Within DFT-r2SCAN, Ba2YPdO6 [Fm-3m] is found to have a unscreened plasma energy of free electrons of 1.40 eV, a lowest plasmon of 19.96 eV, a sunlight absorbed by an opaque piece of 83 %, a daylight through a 10 nm film of 91 % and a mean interband ε2 from 800 to 2500 nm of 1.8.